When InAl3As4 [Fmm2] is calculated with DFT-LDA (remark: doubtful: it includes the strain energy of another functional's geometry), the energy relative to the Pmm2 order is -3.828 meV/atom.
When InGaPAs [P222₁, No. 17] is calculated with optB88-vdW, the energy relative to the Pmm2 order is 0.010 meV/atom.
When Cd₂SnCaO₄ [Pm, No. 6] is calculated with DFT (PBEsol), the energy relative to the Pmm2 order is 29.58 meV/atom.
When GaAlSSe₂ [P4₃, No. 78] is calculated with PBEsol0 (remark: doubtful: it includes the strain energy of another functional's geometry), the energy relative to the Pmm2 order is 2.300 meV/atom.
We ran PET-MAD-S 1.6 (machine-learned potential) on In4N2PAs [Pm] and found that its energy relative to the Pmm2 order is -50.73 meV/atom.
We ran WC on GaAlS₂Te [Imm2, No. 44] (remark: doubtful: it includes the strain energy of another functional's geometry) and found that its energy relative to the Pmm2 order is 0.014 meV/atom.